{"compound": "Ti3Ta3Al2C4", "space_group": "P-3m1", "method": "SCAN", "average DOS within approximately ±0.4 eV of the Fermi level [states/eV per atom]": 0.274}
{"compound": "trigonal TaSi₅C₆", "space_group": "No. 156", "method": "GFN1-xTB (tight binding)", "average DOS within approximately ±0.4 eV of the Fermi level [states/eV per atom]": 0.212}
{"compound": "Ni3S4", "space_group": "Fd-3m", "system": "-1.5% uniaxial strain along [111]", "method": "r2SCAN meta-GGA", "average DOS within approximately ±0.4 eV of the Fermi level [states/eV per atom]": 0.579, "strain energy [meV/atom]": 1.462, "uniaxial stress (+ tensile, − compressive) [GPa]": -2.146}
{"compound": "trigonal MoNbN₂", "space_group": "No. 156", "system": "at 10 GPa", "method": "DFT-LDA", "average DOS within approximately ±0.4 eV of the Fermi level [states/eV per atom]": 0.573}